{"compound": "amorphous In-Ga-Zn oxide (In:Ga:Zn = 5:1:3)", "system": "O atom (bonded to 2 In and 2 Zn; 3.44 Å from the defect) at an O vacancy holding two H (charge 0; as two H on metals; the missing O was bonded to 2 In and 2 Zn; nearest metals In at 2.1 Å, Zn at 2.3 Å, In at 2.4 Å, Zn at 2.6 Å and Zn at 3.7 Å)", "method": "r2SCAN", "remark": "such values missed their lab check; a learned potential made the glass", "¹⁷O quadrupole coupling C_Q (eQV_zz/h) [MHz]": -1.22, "EFG tensor asymmetry": 0.07}
{"compound": "a parallel bilayer of WSi2N4 in AbBcBbA AbBcBbA stacking", "system": "under a vertical pressure of 1 GPa, sites lettered from the bottom, anions in capitals", "method": "HSE06-D3(BJ) on r2SCAN+rVV10 geometries", "remark": "not checked against measurements; sensitive to the layer spacing, which this method didn't relax", "energy (enthalpy) relative to AbBcBbA BcCaCcB stacking [meV per unit cell]": 112.06}
{"compound": "amorphous phase of In-Ga-Zn-O with 3:1:1 cation stoichiometry", "system": "O atom (bonded to 2 In and 1 Ga; 3.11 Å from the defect) at an O vacancy with one H 3.6 Å away (charge -1; as H on metal; the missing O was bonded to 3 In; the metals nearest to the vacant site are Ga at 1.7 Å, In at 1.7 Å, In at 2.3 Å, In at 3.1 Å and In at 3.1 Å)", "method": "HSE06 on r2SCAN geometries", "remark": "such values missed their lab check; a learned potential made the glass; it may ionize in a larger cell; metals trap two of the electrons, and in HSE06 such forms are almost never as stable as charge +1", "¹⁷O quadrupole coupling C_Q (eQV_zz/h) [MHz]": 5.31}
{"compound": "interstitial O near the interface of SiO2 on 4H-SiC(11-20)", "system": "0.0 Å into the amorphous SiO2 from interface 1, bonded to 3 Si at charge +2, bonded to 2 Si at charge -2", "method": "HISS", "remark": "one site in one model; a metastable level in HSE06; includes a wider rearrangement of the stack; the defect moves or rebonds away from this site; its depth differs with its charge; the same calculation in HSE06 missed its lab check", "ε(+2/+1) − E_VBM, 4H-SiC [eV]": 1.58, "ε(+1/0) − E_VBM, 4H-SiC [eV]": 0.86}
{"compound": "gas-phase abstraction SiH(N(CH3)2)3 + CH3 → SiH(N(CH2)(CH3))(N(CH3)2)2 + CH4", "method": "ωB97X-D3(BJ)", "activation entropy at 298 K and 1 bar relative to the separated reactants on the doublet surface [J/(mol K)]": -137.9, "zero-point energy correction to the activation enthalpy from separated reactants (doublet pathway) [kJ mol⁻¹]": -0.4}
{"compound": "F/Si(111) (1 ML, one F on each top Si)", "system": "surface Si atom (bonded to F and 3 Si, and to N of the adsorbate; 1.3 Å below the adsorbate-free surface's top heavy atom) beside intact adsorbed pyridine, surface concentration Γ = 0.87 nm⁻²", "method": "HSE06 ΔSCF on r2SCAN+rVV10 geometries", "remark": "an idealized termination", "E_B(Si 2p3/2) (adsorbate-free surface E_vac = 0, calibrated to one experimental line) [eV]": 107.53, "Si 2p3/2 core-level shift with respect to the substrate line [eV]": 1.35}
{"compound": "initially bare amorphous HfO2, after adsorbing 5.0 HBr per nm²", "system": "reaction HBr(g) → HBr(surface, split or whole), 1.20 nm² cell", "method": "rev-vdW-DF2//r2SCAN+rVV10", "remark": "not checked against measurements; a rebuilt layer, which a real surface needn't reach; one patch of a glass that a learned potential made", "average reaction energy from zero to this coverage [eV]": -1.50, "avg. reaction energy, initial coverage 2.5 nm⁻², final coverage as stated [eV]": -1.15}
{"compound": "breakdown of IrH(PF3)4* into IrH(PF3)3* and PF3* on an Ir(111) surface carrying a preadsorbed P layer of 5.0 atoms per nm²", "system": "1.61 nm² surface supercell", "method": "harmonic transition-state theory on optB88-vdW//rev-vdW-DF2", "remark": "the same calculation in rev-vdW-DF2 missed its lab check on clean surfaces' barriers", "log10 of the forward rate constant in s⁻¹ at 200 °C": 4.1, "log10 of the forward rate constant in s⁻¹ at 300 °C": 5.7, "log10 of the forward rate constant in s⁻¹ at 400 °C": 6.8, "log10 of the probability of reaction per surface impingement from the gas at 300 °C": -6.0}
{"compound": "Zn-O bond cleavage in Zn(OH)(H2O)2-OZn(OH)(H2O)2 (a cluster model for In, Ga, Zn or Sn oxides such as IGZO or ITO) by aqueous H2SO4", "system": "extra explicit H2O: 3, etchant: 1 mol/L, preassociated, pathway: metal binds incoming ligand first", "method": "LC-ωPBE-D3(BJ)/SMD//B3LYP-D4", "remark": "this method missed its lab check; includes the metal's uptake of water; the metal may hold too few waters; forms with a further bridge, which can be much lower, were left out", "G(TS2) − G(separated reactants) for the Zn–O bond-breaking step at 25 °C [kJ mol⁻¹]": -88.0}
{"compound": "ruthenium", "space_group": "#194", "system": "ordered substitutional alloy with Al occupying 1/16 of the Ru sites, electrically neutral P-6m2 cell of Ru15Al, tensile test along [0001], fully relaxed apart from the imposed strain", "method": "r2SCAN", "remark": "run without spin, though a magnetic state lies lower at the highest stress", "relative change in volume ΔV/V_0 under 1% tensile strain [%]": 0.5, "relative change in volume ΔV/V_0 under 2.5% tensile strain [%]": 1.3, "relative change in volume ΔV/V_0 under 5% tensile strain [%]": 2.7, "relative change in volume ΔV/V_0 under 7.5% tensile strain [%]": 4.3, "relative change in volume ΔV/V_0 under 10% tensile strain [%]": 5.7, "relative change in volume ΔV/V_0 under 12.5% tensile strain [%]": 7.1}
{"compound": "the aqueous cleavage of the Si-F bond of Si(OH)3-F by acid hydrolysis with H3O⁺", "system": "2 further explicit waters, etchant at 1 mol/L, associative path", "method": "r2SCAN-D4/SMD//B3LYP-D4", "remark": "this method missed its lab check; probably too high, as the hydronium must stay beside the bond", "Gibbs energy change ΔG for forming the prereaction complex from the separated reactants at 25 °C [kJ mol⁻¹]": 17.5, "Gibbs energy of activation Δ‡G for TS1 measured from the isolated reactants (formation of the Si-O bond, 25 °C) [kJ mol⁻¹]": 53.0, "ΔG(INT) vs. separated reactants (adduct, 25 °C) [kJ mol⁻¹]": 52.8, "G_rel of the second TS (Si–F bond rupture with 2 H transfers, 25 °C, isolated reactants = 0) [kJ mol⁻¹]": 83.0, "product-complex free energy at 25 °C, referenced to the free reactants [kJ mol⁻¹]": 55.1}
{"compound": "reaction SiH4* → SiH3* + H* on Si-terminated MnP-type RhSi(011) (axes b < a < c) precovered with 4.4 PF3 per nm²", "system": "1.58 nm² surface supercell", "method": "RPBE//rev-vdW-DF2", "remark": "no saddle was found on the path; it binds differently on the clean surface", "E_top − E_top(clean surface) for the proposed reaction path, both vs. gas phase [eV]": 0.45}